Relaxed structures from a DFT study of a Si vacancy near the interface of HfO2/SiO2 on Si0.75Ge0.25(001) strained to Si

They can include metastable forms and reference structures, such as a clean host or a free molecule. Learned potentials proposed many of the starting structures, and made any amorphous part.

A periodic cell (Ge44H8Hf66O260Si199), relaxed in HSE06:
577
Lattice="10.8885 10.8885 0 -10.8885 10.8885 0 1.0626 -0.3853 38.1647" pbc="T T T"
O -2.555 8.142 0.135
O -8.034 8.689 0.131
O 2.817 13.696 0.103
Si -1.338 9.219 0.2
O -8.158 13.59 0.188
Si 4.015 14.797 0.232
O -2.601 19.011 0.16
Si -1.471 20.178 0.223
Si 2.05 6.964 0.297
Si 4.057 9.355 0.288
Si 1.59 12.654 0.338
Si 1.467 1.711 0.435
Si -3.722 7.051 0.394
Si -6.823 14.476 0.416
Si -3.712 17.861 0.418
Si 2.029 18.178 0.378
Si -1.875 3.593 0.486
Si 7.418 12.69 0.508
Si -1.79 14.418 0.52
Si -3.385 12.618 0.573
Si -6.87 9.723 0.664
Si 0.286 8.056 1.504
Ge 2.81 10.934 1.527
Si 0.17 19.069 1.546
Si -2.254 10.898 1.622
Si 5.615 13.681 1.631
Si 3.065 16.493 1.619
Ge -2.672 5.422 1.737
Si 3.107 5.399 1.66
Ge 5.559 8.156 1.656
Ge -5.293 8.281 1.673
Si 8.439 10.945 1.652
Ge -2.64 16.236 1.739
Ge -0.084 2.802 1.771
Ge 0.069 13.674 1.774
Si -5.196 13.236 1.986
Ge -8.205 11.224 2.055
Si -1.095 6.757 2.941
Si 4.255 12.257 2.935
Ge 1.497 4.173 2.967
Si 1.52 9.493 2.956
Ge 6.967 9.602 2.989
Ge -3.792 9.665 2.965
Ge 1.556 15.166 2.973
Si -1.134 17.658 2.963
Si -4.033 4.109 3.147
Si 4.326 6.746 3.122
Si -6.557 6.864 3.118
Si 1.375 20.416 3.09
Si -1.202 1.295 3.194
Si -1.079 12.186 3.184
Si -3.975 14.891 3.162
Si -5.198 11.26 4.05
Ge -8.114 13.265 4.057
Ge 2.907 13.649 4.334
Si -2.613 2.719 4.433
Si 0.167 5.476 4.435
Ge -2.468 8.155 4.351
Si 2.899 8.164 4.358
Si -7.992 8.263 4.375
Si 5.561 10.925 4.38
Si 0.206 16.441 4.433
Ge -2.568 18.994 4.351
Si -5.275 5.506 4.523
Si 0.282 10.826 4.466
Si -2.465 13.63 4.454
Si -5.284 16.254 4.508
Si 10.978 10.806 4.552
Si -6.578 9.764 5.562
Si -6.71 14.75 5.577
Si 1.546 6.817 5.729
Si -3.876 12.278 5.701
Si 1.476 1.327 5.791
Si -1.214 4.096 5.771
Si 6.973 6.76 5.819
Si -3.871 6.863 5.81
Si -1.123 9.502 5.764
Si 4.252 9.524 5.761
Si 9.607 9.463 5.817
Si 1.588 12.262 5.79
Si 6.914 12.256 5.756
Si -1.111 15.018 5.79
Si 4.225 15.012 5.775
Si 1.567 17.785 5.755
Ge 2.881 5.334 7.028
Si -5.265 8.314 7.045
Si 0.143 2.732 7.146
Si -7.945 10.95 7.103
Ge -2.533 10.875 7.095
Ge -5.299 13.572 7.083
Ge 5.567 13.618 7.142
Si -2.521 5.488 7.162
Ge 0.186 8.122 7.166
Si 5.613 8.154 7.15
Si 2.949 10.925 7.156
Ge 8.265 10.875 7.154
Si 0.216 13.624 7.156
Si -2.496 16.349 7.165
Ge 2.876 16.386 7.153
Ge 0.143 19.037 7.171
Ge -3.924 4.129 8.528
Si 1.503 4.082 8.515
Si 4.27 6.726 8.456
Si -6.584 6.888 8.458
Ge -9.332 9.578 8.503
Si -3.905 9.551 8.52
Ge 1.552 9.562 8.529
Si 9.685 12.24 8.502
Si -6.622 12.254 8.547
Si -1.17 12.258 8.488
Ge -3.931 14.991 8.499
Si 1.531 14.999 8.547
Si -1.189 6.795 8.584
Si 6.941 9.505 8.566
Si 4.264 12.255 8.581
Si -1.192 17.679 8.596
Si 2.919 2.783 9.869
Si 0.182 5.435 9.926
Si 5.597 5.45 9.909
Si -5.293 5.515 9.891
Ge 2.941 8.119 9.896
Ge -7.947 8.18 9.921
Si -2.56 8.189 9.91
Si 8.328 8.176 9.932
Si -5.227 10.916 9.905
Si 0.118 10.889 9.883
Si 5.646 10.901 9.933
Si 11.012 10.893 9.878
Ge -2.562 13.573 9.915
Ge 8.322 13.581 9.932
Si 2.924 13.682 9.894
Si 0.18 16.328 9.943
Si 1.526 1.391 11.103
Si 1.52 12.28 11.106
Si -1.211 4.102 11.26
Si 4.276 4.104 11.328
Si -3.932 6.837 11.253
Si 1.533 6.793 11.302
Si 6.946 6.815 11.254
Si -1.225 9.546 11.321
Si 4.334 9.518 11.254
Si 9.672 9.543 11.323
Si -6.536 9.555 11.261
Si -1.221 14.989 11.259
Si 4.286 15.027 11.317
Si 1.541 17.696 11.302
Si -3.917 12.225 11.372
Si 6.969 12.222 11.38
Ge 0.148 2.651 12.525
Ge -7.958 10.987 12.48
Ge 2.916 10.966 12.468
Ge 0.138 13.536 12.525
Si 0.174 8.174 12.648
Ge -2.589 5.471 12.657
Si 2.952 5.529 12.683
Ge -5.227 8.188 12.73
Ge 5.658 8.174 12.729
Si -5.258 13.616 12.737
Si 5.63 13.629 12.727
Ge -2.594 16.353 12.664
Si 2.953 16.427 12.684
Si 0.181 19.067 12.655
Si -2.58 10.859 12.777
Si 8.315 10.859 12.778
Ge 1.541 4.069 13.864
Si -9.27 9.588 13.851
Si 1.606 9.582 13.851
Ge 1.537 14.96 13.856
Si -1.179 6.844 14.041
Si -6.631 12.216 14.045
Si -1.15 12.196 14.044
Si 4.249 12.213 14.021
Si 9.746 12.198 14.044
Si -1.179 17.732 14.04
Si -3.938 14.984 14.136
Si 6.955 14.988 14.13
Si 4.209 6.905 14.172
Si 4.214 17.8 14.17
Ge -3.875 9.515 14.33
Ge 7.013 9.511 14.322
Si 2.616 2.497 15.215
Si -0.009 5.207 15.197
Si 2.61 13.381 15.202
Si -0.011 16.093 15.195
Si 0.527 0.172 15.278
Si -2.209 2.962 15.293
Si -7.654 8.772 15.326
Si 3.23 8.771 15.321
Si 5.029 10.423 15.348
Si 0.518 11.057 15.277
Si -2.212 13.848 15.296
Si -5.065 5.753 15.432
Si 5.82 5.751 15.436
Si -5.857 10.42 15.365
Si -2.654 7.822 15.613
Si 8.234 7.82 15.612
O 1.54 1.376 15.713
O 1.534 12.262 15.703
O -1.11 4.1 15.757
O -1.111 14.986 15.755
O -3.841 6.741 15.868
O 7.045 6.739 15.867
H 0.745 5.817 16.31
H 0.745 16.703 16.308
O 3.044 3.285 16.565
O -2.742 13.085 16.64
O 8.146 13.088 16.636
O 3.042 14.166 16.554
O 0.287 10.247 16.688
O 0.29 21.134 16.686
O 2.462 8.661 16.799
H -5.619 10.849 16.773
H 5.267 10.859 16.754
O 2.462 19.545 16.802
O 5.119 5.391 16.863
O 5.121 16.276 16.856
O -2.002 8.056 17.108
O -2.002 18.941 17.107
Si 1.264 9.367 17.658
Si 1.265 20.256 17.659
Si 2.579 3.375 18.109
Si -3.035 13.598 18.145
Si 7.854 13.597 18.142
Si 2.577 14.259 18.098
O -4.426 14.42 18.059
O 6.463 14.42 18.059
O 1.061 3.981 18.223
O -0.854 5.91 18.165
O 1.061 14.867 18.216
O -0.851 16.799 18.165
Si 5.308 4.639 18.27
Si 5.306 15.526 18.265
Si -1.106 18.386 18.35
Si -1.106 7.497 18.35
O 0.322 8.252 18.352
O 0.321 19.143 18.354
O -1.67 3.469 18.618
O -1.671 14.359 18.619
O -8.232 12.791 18.742
O 2.654 12.788 18.732
O 3.817 4.209 18.772
Si -0.394 4.484 18.798
O -8.939 10.266 18.818
O 1.946 10.264 18.82
O 3.815 15.094 18.762
Si -0.392 15.371 18.797
O -3.417 12.378 19.11
O 7.473 12.375 19.104
O -4.96 5.559 19.445
O 5.936 5.559 19.447
Si -8.841 11.639 19.675
Si 2.047 11.64 19.671
O -1.871 7.749 19.786
O -1.871 18.636 19.786
O 0.545 1.252 20.049
O 0.544 12.144 20.046
O -4.234 10.076 20.134
O 6.656 10.073 20.13
O -0.184 4.704 20.372
Si -3.366 11.435 20.406
Si 7.522 11.434 20.402
O -0.18 15.589 20.371
O -1.777 11.138 20.619
O 9.111 11.136 20.617
Si -4.519 5.182 20.96
O -7.978 11.461 21.022
O 2.911 11.465 21.018
Si -4.513 16.07 20.962
Si -0.512 1.02 21.22
O -3.078 4.529 21.243
Si -0.51 11.911 21.22
O -3.073 15.416 21.245
Si -1.698 7.981 21.384
Si -1.694 18.869 21.383
Hf -4.899 8.794 21.457
Hf 5.994 8.791 21.453
O -5.619 15.049 21.599
O 5.266 15.049 21.599
O -4.524 6.654 21.661
O 6.37 6.653 21.663
O 3.241 5.76 21.834
O -0.539 8.938 21.781
O -3.835 12.103 21.791
O 7.052 12.103 21.786
O 3.242 16.649 21.842
O -0.533 19.824 21.779
Hf -1.188 4.455 21.986
O 4.152 8.226 22.047
Hf -1.182 15.346 21.988
O -0.865 2.405 22.061
O -6.74 8.228 22.056
O -0.863 13.295 22.063
O -1.582 6.566 22.226
O -3.046 8.552 22.197
O 7.847 8.551 22.197
O -1.579 17.455 22.227
O 2.847 3.148 22.334
O 1.556 7.708 22.312
O 2.843 14.037 22.335
O 1.554 18.592 22.323
Si 3.88 4.37 22.359
Si 3.879 15.257 22.364
O 0.143 0.272 22.501
Si 3.014 7.189 22.536
O 0.151 11.163 22.499
Si 3.013 18.077 22.545
O -5.479 10.257 22.738
O 5.417 10.251 22.735
Hf -7.759 11.923 22.932
Hf 3.125 11.925 22.928
O 0.38 4.799 23.31
Hf 0.696 9.234 23.293
O 0.382 15.688 23.316
Hf 0.694 20.122 23.298
O -8.299 9.96 23.449
O 2.593 9.96 23.443
Hf -3.322 6.629 23.486
Hf -3.316 17.517 23.488
Hf -4.316 11.738 23.683
Hf 6.572 11.736 23.678
O -6.006 12.821 23.738
O 4.881 12.819 23.729
O 1.579 1.817 23.88
O 1.581 12.708 23.886
O 3.835 4.602 24.013
O -4.428 5.006 23.995
O 3.834 15.484 24.019
O -4.422 15.892 23.994
Hf -0.457 1.541 24.116
O -2.043 4.861 24.106
Hf -0.456 12.432 24.116
O -2.039 15.75 24.111
O 3.345 7.211 24.208
O -5.014 7.603 24.214
O 5.877 7.601 24.214
O -2.488 12.871 24.168
O 8.4 12.868 24.164
O 3.345 18.096 24.217
Hf 1.838 3.827 24.338
Hf -6.447 9.193 24.292
Hf 4.442 9.191 24.287
Hf 1.836 14.717 24.346
O 0.567 7.826 24.822
O 0.568 18.714 24.83
Hf -0.47 6.029 24.887
O -2.168 7.434 24.942
O -0.249 10.614 24.901
O 10.637 10.61 24.901
Hf -0.469 16.918 24.897
O -2.168 18.321 24.948
O -4.671 10.155 25.054
O 6.218 10.154 25.052
Hf 5.039 5.912 25.158
O -7.179 11.215 25.235
O 3.709 11.216 25.231
Hf -3.392 14.494 25.188
Hf 7.491 14.493 25.181
Hf 5.034 16.804 25.164
O 0.114 3.06 25.424
O 0.112 13.948 25.43
O 1.37 5.482 25.614
O 1.37 16.37 25.624
O -4.318 12.564 25.69
O 6.566 12.565 25.683
Hf -6.356 13.071 25.875
Hf 4.529 13.074 25.864
O 2.709 3.003 26.053
O 2.707 13.894 26.064
O -5.309 14.891 26.101
O 5.578 14.893 26.103
Hf 2.153 7.313 26.169
O -7.184 8.77 26.192
O 3.706 8.77 26.186
Hf 2.152 18.2 26.184
O -4.195 6.268 26.498
O 6.696 6.26 26.502
O 3.748 6.02 26.671
O -2.28 9.766 26.684
O 8.609 9.758 26.686
O 3.75 16.911 26.686
O -1.106 5.992 26.766
O -1.105 16.882 26.775
Hf -2.588 7.578 26.941
Hf 8.3 7.571 26.95
Hf -4.063 10.649 26.914
Hf 6.828 10.639 26.912
O 1.456 0.768 27.023
O 1.28 9.117 27.033
Hf -0.361 10.426 26.955
Hf 10.528 10.423 26.955
O 1.457 11.659 27.03
O 1.277 20.003 27.042
O -2.907 3.751 27.074
Hf -7.869 10.467 27.077
Hf 3.02 10.467 27.072
O -2.908 14.632 27.087
O -0.961 1.451 27.206
O -0.958 12.341 27.221
Hf 0.937 2.705 27.326
Hf 0.939 13.598 27.335
O -6.196 11.782 27.516
O 4.684 11.792 27.511
O -4.386 8.826 27.719
O 6.5 8.823 27.724
Hf -4.381 4.917 28.066
Hf -4.376 15.799 28.073
O 1.94 6.892 28.226
O -0.912 7.928 28.178
O 1.939 17.788 28.241
O -0.917 18.813 28.195
O -3.626 12.026 28.349
O 7.254 12.025 28.34
O -0.505 3.908 28.367
O -0.504 14.799 28.373
O 2.246 3.772 28.484
Hf 8.868 13.379 28.54
O 2.238 14.679 28.5
Hf -2.014 13.381 28.559
O -5.973 14.563 28.649
O 4.905 14.576 28.648
Hf 3.378 5.459 28.653
O -2.862 6.171 28.713
Hf 3.379 16.36 28.68
O -2.863 17.051 28.72
Hf -0.931 5.853 28.904
Hf -0.93 16.741 28.922
O -5.665 6.401 29.018
O 5.213 6.395 29.01
O -8.123 9.721 29.039
O 2.779 9.706 29.031
O -0.26 10.319 29.035
O 10.62 10.325 29.035
Hf 0.838 8.502 29.134
Hf 0.828 19.396 29.148
Hf -5.278 12.767 29.392
Hf 5.587 12.766 29.365
O 0.926 1.863 29.527
O 0.923 12.758 29.535
Hf -5.104 8.34 29.55
Hf 5.764 8.334 29.553
O -3.59 14.335 29.598
O 7.299 14.35 29.572
O -5.475 10.491 29.82
O 5.398 10.485 29.813
O -7.148 12.397 30.072
O 3.725 12.397 30.068
O 0.178 6.928 30.269
O 0.177 17.82 30.287
Hf 2.363 2.963 30.374
O -1.617 12.741 30.445
O 9.263 12.747 30.426
Hf 2.355 13.864 30.385
O 2.894 5.092 30.535
O -3.49 8.242 30.534
O 7.378 8.212 30.532
O 2.891 15.996 30.566
Hf -7.279 10.375 30.681
Hf 3.602 10.36 30.687
Hf 0.015 11.361 30.747
Hf 10.891 11.37 30.75
O -1.337 4.623 30.944
O -1.335 15.525 30.935
O -6.475 8.483 31.036
O 0.929 9.344 31.04
O 4.415 8.48 31.062
O 0.897 20.244 31.054
O 5.853 13.378 31.407
O -5.016 13.36 31.459
Hf -2.945 14.101 31.591
Hf 7.93 14.122 31.557
O 1.945 0.856 31.774
O 1.08 3.671 31.84
O 1.956 11.721 31.769
O 1.071 14.565 31.86
Si -3.155 8.404 32.103
Si 7.72 8.402 32.096
O 3.542 3.39 32.234
Si -0.291 4.472 32.156
O -3.819 4.914 32.237
O 3.512 14.276 32.242
Si -0.299 15.376 32.153
Hf 0.289 7.847 32.296
O -3.81 15.783 32.267
Hf 0.279 18.746 32.314
O 2.413 7.203 32.421
O -1.701 7.832 32.358
O -0.98 10.955 32.443
O 9.881 10.986 32.447
O 2.408 18.096 32.422
O -1.711 18.729 32.356
O -3.399 9.938 32.52
O 7.472 9.946 32.475
Hf 2.535 5.175 32.618
Si -6.045 13.483 32.73
Si 4.835 13.484 32.679
Hf 2.527 16.077 32.665
O 0.368 5.799 32.781
O -7.669 9.846 32.828
O -3.035 12.569 32.833
O 7.818 12.593 32.798
O 0.363 16.69 32.806
O -4.373 7.581 32.896
O 6.518 7.579 32.912
O 3.228 9.833 32.875
O 4.743 5.943 33.1
Hf 4.066 7.943 33.128
Hf -6.807 7.964 33.086
Si -2.435 11.109 33.118
Si 8.41 11.131 33.089
O -6.645 12.01 33.081
O 4.258 12.007 33.052
O 4.739 16.845 33.115
Si -4.501 5.935 33.247
Si -8.147 11.359 33.161
Si 2.754 11.354 33.159
O -1.081 3.564 33.276
Si 6.388 5.932 33.255
O -1.121 14.467 33.255
O 5.431 14.207 34.013
O 0.338 8.68 34.094
O -5.478 14.168 34.104
O 0.291 19.595 34.108
O 1.923 0.753 34.488
O 1.923 11.667 34.469
O 2.462 5.156 34.574
O 2.502 16.181 34.635
O -3.679 5.839 34.65
O -2.534 10.913 34.744
O 8.243 10.941 34.709
O -3.701 16.729 34.671
Si -0.888 3.401 34.934
Si -0.913 14.3 34.915
O 3.442 18.627 34.949
O 3.439 7.57 34.983
O 0.625 13.773 35.237
O 0.633 2.841 35.298
O -1.59 7.434 35.4
O 8.804 13.353 35.448
O -1.612 18.322 35.421
O -1.265 4.875 35.473
Si -0.09 8.092 35.522
O -2.087 13.353 35.453
O 3.478 13.43 35.489
Si 5.104 13.685 35.537
O -1.27 15.772 35.46
Si -0.133 19.025 35.546
O 3.502 2.445 35.592
Si -2.391 6.048 35.626
Si 2.47 6.4 35.598
O -4.673 12.316 35.602
Si 1.954 12.839 35.596
Si -5.754 13.549 35.616
Si -2.405 16.931 35.637
Si 2.505 17.466 35.616
Si 1.957 1.887 35.657
Si -3.056 12.071 35.742
Si 7.788 12.111 35.722
O 6.182 12.457 35.661
O 0.965 6.926 35.882
O 0.976 17.912 35.923
O -0.013 9.157 36.773
O 5.429 14.676 36.79
O -0.125 20.1 36.794
O -5.343 14.369 36.98
O 1.83 1.161 37.101
O 2.882 5.802 37.054
O -3.046 6.028 37.111
O 1.865 12.143 37.052
O -3.045 16.869 37.124
O 3.031 17.054 37.095
H 5.774 9.523 37.239
O 8.059 11.638 37.232
H -0.265 3.619 37.348
O -2.812 11.663 37.274
H -0.255 14.433 37.347
H -5.275 10.071 37.65
O 4.025 7.848 37.997
